DFT results

CHCHC adsorbed on Mo(110); rev-vdW-DF2 (remark: this method missed its lab check); formation energy (against CH4(g) and H2(g)): 2.13 eV
COH on Al-terminated θ-CuAl2(001); rev-vdW-DF2 (remark: this method missed its lab check); formation energy (against CH4(g), H2O(g) and H2(g)): 2.04 eV